Simulation summary

La15RuO16Se4S8 (Pmm2), (001) surface by r²SCAN (remark: may be polar) -> surface energy 0.77 J/m²
H1 K5 La4 O8 (P-1) by r²SCAN -> formation energy -2.55 eV per atom
Si4 Th3 (Immm), (100)-oriented surface by r²SCAN -> work function 3.16 eV
Ga2 Zn1 Zr1 (P4₂/mmc), (113)-oriented surface by r²SCAN -> work function 4.15 eV
zircon-type scandium arsenate by r²SCAN -> density 4.41 g/cm³, energy above competing phases -113 meV/atom, cohesive energy 5.48 eV/atom
hafnia (HfO₂) (P4₂/nmc) by PBE0 -> calculated band gap 7.09 eV [experiment: HfO2 (monoclinic, P21/c): band gap 6.0 eV (approximate)]
TlInSeS (R3m) by HSE -> calculated band gap 0.83 eV
Fe6 Ga1 Te2 (Cmcm) by r²SCAN (remark: the magnetic order is undecided) -> largest atomic moment 2.86 μB, magnetisation 1.23 T, size of the spin polarisation at Fermi level 28 %, lead of parallel spins over the best other order 1 meV per magnetic atom
Sc5AsS6 (P1) by HSE -> calculated least direct gap 1.81 eV, calculated band gap with spin-orbit coupling 1.25 eV
LiC6H4O3N·H2O (P21/c) by r2SCAN+D4 -> shear modulus 9 GPa, Young's modulus 23 GPa
CuAu-ordered Ga₂SbAs by r2SCAN+rVV10 -> bulk modulus 64 GPa
Co1 Ir3 Tc6 (P2₁/m), V_Co (q = 0), Co-rich regime by r²SCAN -> formation energy 2.32 eV
Ba3PbBi4O12 (R-3) by HSE -> calculated band gap 0.72 eV
Ba4 S6 Zr1 (R-3c), K_Ba by the study of a defect (r2SCAN, against HSE06's band edges, with one trapped carrier's self-interaction removed) -> defect's formation energy in mid-gap, under the growth that favours it -0.36 eV
Ac2 Au1 Pd5 (P4/mmm), (112)-oriented surface by r²SCAN -> adsorption energy of whole H2O in r2SCAN -0.96 eV
Ge1 Si2 (Cmcm) by HSE -> calculated band gap 0.82 eV
zinc chromate (ZnCrO₄) (I-4) by r2SCAN+rVV10 -> volume 16.1 Å³ per atom
Hg1 S6 Sc2 Sn1 (I4₁/amd) by HSE -> calculated least direct gap 2.04 eV
Pb1 Pt1 Te1 (P2₁3) by r²SCAN -> formation energy -0.42 eV per atom
Fe7 Mn2 Si3 (P-3m1), (10-10)-oriented surface by r²SCAN -> surface energy 2.25 J/m²
KLiRh2Pb5 (I4/mcm), face: (0 0 1) by r²SCAN (remark: with most of the surface rearranged) -> mean surface energy of the equilibrium shape 0.33 J/m², flatness of the equilibrium shape 1.14, elongation of the equilibrium shape 1, sphericity of the equilibrium shape 0.90, formation energy of a 5 nm particle -0.125 eV per atom, share of the equilibrium shape on {001} 15 %
Ge1 S4 Sr3 (Pmn2₁) by HSE -> volume 26.8 Å³ per atom
potassium chloride (KCl) (Cmcm), V_K by the study of a defect (r2SCAN, against HSE06's band edges, with one trapped carrier's self-interaction removed) -> defect's formation energy in mid-gap, under the growth that favours it -0.18 eV
strontium metatantalate (SrTa₂O₆) (Fm-3m) by HSE -> formation energy -3.09 eV per atom
Zr2SnO5 (Pca21) by HSE -> calculated least direct gap 3.26 eV, calculated band gap with spin-orbit coupling 3.06 eV, density 6.12 g/cm³, energy above competing phases 44 meV/atom
Ac1 Cl1 S1 (Pbca), (121)-oriented surface by r2SCAN+rVV10 -> surface energy 0.52 J/m²
vaterite-type yttrium borate (C2/c), Hᵢ by derived from HSE06, and from the study of a defect (r2SCAN, against HSE06's band edges) -> formation energy of H⁺ at hydrogen's donor level 2.31 eV
B9 C19 K3 N4 (R3m) by r²SCAN -> shear modulus 66 GPa, Young's modulus 164 GPa
Ge1 Si1 Zr1 (Cmcm) by GGA-PBEsol -> formation energy -0.73 eV per atom
gallium fluoride (GaF₃) (P6₃/mmc) by HSE -> calculated band gap 7.49 eV [experiment: GaF3 (R-3c): band gap 9.8 eV]
Cs1 Nb16 Se8 Si4 Te8 (P4/m) by r2SCAN+rVV10 -> volume 25.6 Å³ per atom
Cs1 N4 Ta1 W1 (P31m), (0001)-oriented surface by r2SCAN+rVV10 -> surface energy 0.33 J/m²